{"formula": "ZrMoP", "sg": "P-62m", "xc": "r²SCAN", "colour CIELAB (L*)": 78, "colour CIELAB (a*)": -2, "colour CIELAB (b*)": 2, "colour CIELAB (C*)": 2}
{"formula": "YbRhIn", "sg": "Pnma, No. 62", "xc": "r²SCAN", "colour CIELAB (L*)": 79, "colour CIELAB (a*)": 0.00, "colour CIELAB (b*)": 3, "colour CIELAB (C*)": 3}
{"formula": "LaCu4AsP2", "sg": "P4/nmm, No. 129", "xc": "r²SCAN", "colour CIELAB (L*)": 76, "colour CIELAB (a*)": -1, "colour CIELAB (b*)": -2, "colour CIELAB (C*)": 2}
{"formula": "Sc2Rh5Sn", "sg": "Pbam, No. 55", "xc": "r²SCAN", "colour CIELAB (L*)": 79, "colour CIELAB (a*)": -2, "colour CIELAB (b*)": -1, "colour CIELAB (C*)": 2}